Calculated properties

## CsHBr₂ (I4/mcm, No. 140)
r²SCAN+rVV10 results
hole eff. mass (ab plane): 1.2 mₑ
c-axis hole effective mass: 15 mₑ

## Ba2YNpO6 (C2/m)
DFT-r2SCAN results
m_h at 11° to [001]: 4.6 mₑ
hole effective mass at 11° from the a* axis: 23 mₑ
effective hole mass parallel to b: 40 mₑ

## KLaTeS (R3m, No. 160)
r²SCAN+rVV10 results
hole eff. mass (ab plane): 0.75 mₑ
c-axis hole effective mass: 4.6 mₑ

## Tl₂ThSnTe₄ (P2/m, No. 10)
r²SCAN+rVV10 results
effective hole mass parallel to b: 0.17 mₑ
hole mass m_h at 13 degrees from [101]: 0.26 mₑ
hole mass m_h at 10 degrees from [101̄]: 1.4 mₑ

## Rb₃ZrSe₃ (C2/m, No. 12)
r²SCAN+rVV10 results
hole effective mass at 12° from the normal to the ab plane: 2.7 mₑ
hole effective mass at 12 degrees from the crystallographic a direction: 3.3 mₑ

## Rb₃LaTm₂S₆ (C2/m, No. 12)
r²SCAN+rVV10 results
hole eff. mass (a direction): 0.77 mₑ
effective hole mass parallel to b: 0.78 mₑ
out-of-plane hole effective mass (⊥ ab): 4.7 mₑ

## C₁₆H₁₂Ca₃N₂O₁₆ (P1̄, No. 2)
r²SCAN+rVV10 results
hole mass m_h at 14 degrees from [110]: 4.0 mₑ
hole mass m_h at 26 degrees from [11̄0]: 12 mₑ
hole effective mass at 15° from the normal to the ab plane: 19 mₑ

## Cs₃Nd₂HoO₆ (C2/m, No. 12)
DFT-r2SCAN results
m_h at 18° to [001]: 2.1 mₑ
hole effective mass at 18° from the a* axis: 2.9 mₑ
effective hole mass parallel to b: 4.1 mₑ